Calculated properties

compound; symmetry; case; theory; remark; result
V4GaAlN2; P-6m2; -; PBEsol; -; "C33 344.2 GPa; C44 147.9 GPa; Hill-averaged Poisson ratio 0.227; longitudinal acoustic velocity (polycrystalline average) 7.705 km/s; transverse elastic wave velocity in the polycrystal 4.579 km/s; Debye temperature Θ_D from the average sound velocity 671.0 K"
cobalt hafnium silicide Co₂HfSi₂; I4/mmm; under 4 GPa pressure; PBEsol; -; "C33 383.0 GPa; C44 128.3 GPa; Hill-averaged Poisson ratio 0.271; longitudinal acoustic velocity (polycrystalline average) 6.475 km/s; transverse elastic wave velocity in the polycrystal 3.630 km/s; Debye temperature Θ_D from the average sound velocity 515.2 K"
Ag-Y compound Ag₅Y; P4/mmm; -; PBEsol; -; "C33 122.8 GPa; C44 43.68 GPa; polarization-averaged intraband plasma energy 5.661 eV; ab-plane unscreened plasma frequency 5.341 eV; intraband plasma energy for polarisation parallel to the c axis 6.251 eV; mean ρ_0 × λ over crystal directions 12.55 10⁻¹⁶ Ω m²"
Zr-V-Ta compound Zr₂VTa; R3̄m; -; PBEsol; not the ground state; "C33 165.4 GPa; C44 23.28 GPa; highest Gamma-point phonon wavenumber of the calculated cell 189.7 1/cm; maximum spin magnetic moment on a single atom 1.626 μB; Hill-averaged Poisson ratio 0.407; longitudinal acoustic velocity (polycrystalline average) 4.126 km/s"